First-principles data

monoclinic Ag2 Ge1 Mg1 S4 (Pc), temperature: 600, bands: hse06, carriers: electrons, doping: 19 / AMSET without the carriers' screening of phonons (r²SCAN's bands fitted to HSE06's, with spin-orbit coupling) / AMSET electron drift mobility at T = 600 K 61 cm²/Vs / μ_e (AMSET, 600 K, second-best axis) 60 cm²/Vs / ratio of POP to total scattering rate for electrons in the pristine crystal at T = 600 K 93 % / intrinsic electron–polar-phonon scattering rate at 600 K 102.3 per ps / μ_e (n = 10¹⁹ cm⁻³, 600 K, AMSET) 48 cm²/Vs / electrical conductivity σ calculated with AMSET for 10¹⁹ cm⁻³ electron doping at 600 K 77 S/cm
wurtzite MgSe / AMSET without the carriers' screening of phonons (r²SCAN's bands fitted to HSE06's, with spin-orbit coupling) / AMSET electron drift mobility at T = 600 K 61 cm²/Vs / AMSET-calculated power factor (PF) at 600 K, maximised over electron concentration 3.0 μW/(cm K²) / AMSET thermopower at n = 10¹⁹ cm⁻³ and T = 600 K -194 μV/K / maximum figure of merit zT under electron doping at 600 K using an assumed lattice thermal conductivity 0.15 / μ_e (AMSET, 600 K, second-best axis) 60 cm²/Vs / intrinsic electron–polar-phonon scattering rate at 600 K 122.3 per ps
β-NaGaO₂ / AMSET without the carriers' screening of phonons (r²SCAN's bands fitted to HSE06's, with spin-orbit coupling) / AMSET electron drift mobility at T = 600 K 18 cm²/Vs / AMSET-calculated power factor (PF) at 600 K, maximised over electron concentration 1.7 μW/(cm K²) / AMSET thermopower at n = 10¹⁹ cm⁻³ and T = 600 K -240 μV/K / maximum figure of merit zT under electron doping at 600 K using an assumed lattice thermal conductivity 0.09 / μ_e (AMSET, 600 K, second-best axis) 18 cm²/Vs / intrinsic electron–polar-phonon scattering rate at 600 K 217.1 per ps
triclinic Bi1 O6 V1 Zn2 (P-1) / AMSET without the carriers' screening of phonons (r²SCAN's bands fitted to HSE06's, with spin-orbit coupling) / AMSET electron drift mobility at T = 600 K 0.0 cm²/Vs / AMSET-calculated power factor (PF) at 600 K, maximised over electron concentration 1.7 μW/(cm K²) / AMSET thermopower at n = 10¹⁹ cm⁻³ and T = 600 K -562 μV/K / maximum figure of merit zT under electron doping at 600 K using an assumed lattice thermal conductivity 0.10 / μ_e (AMSET, 600 K, second-best axis) 0.0 cm²/Vs / intrinsic electron–polar-phonon scattering rate at 600 K 751.8 per ps